First-principles data

With PBEsol, we obtain for PdLi (space group P6̄m2, no. 187) an electron-phonon resistivity at 300 K of 3.6 μΩ cm.
With r2SCAN, we obtain for Bi₂AgAc (space group P4/nmm, no. 129) an electron-phonon resistivity at 300 K of 38.5 μΩ cm.
With PBEsol, we obtain for Al₂Pt₃Sr (space group P6/mmm, no. 191) an electron-phonon resistivity at 300 K of 10.6 μΩ cm.
With r2SCAN, we obtain for Ag₂Ba (space group P6/mmm, no. 191) an electron-phonon resistivity at 300 K of 14.4 μΩ cm.
With PBEsol, we obtain for Heusler InPd₂Mg an electron-phonon resistivity at 300 K of 6.4 μΩ cm.
Calculations on LaCl (space group P6₃/mmc, no. 194) with PBEsol yield an electron-phonon resistivity at 300 K of 17.1 μΩ cm.
Calculations on ThSbTe (space group P4/nmm, no. 129) with PBEsol yield an electron-phonon resistivity at 300 K of 21.4 μΩ cm.
Calculations on ThLaB₂N₂ (space group Amm2, no. 38) with r2SCAN yield an electron-phonon resistivity at 300 K of 13.8 μΩ cm.